First-principles data

Calculations on HfGe₇Si₄Se₂₄ (P1, no. 1) with r2SCAN+rVV10 yield a bulk modulus of 24 GPa.

With r2SCAN+rVV10, we obtain for MoO₂Cl₂ (Cmc2₁, no. 36) a bulk modulus of 18 GPa.